formula  space group  method  result
VWSe2S2  #156  rev-vdW-DF2  volume 19 Å³/atom
In2AlP2As  #156  DFT-r2SCAN  bulk modulus 71 GPa
ScIn2AlO6  #146  DFT-r2SCAN  volume 11 Å³/atom
Cu2InAlO4  #10  DFT (LDA)  electron effective mass 0.59 m_e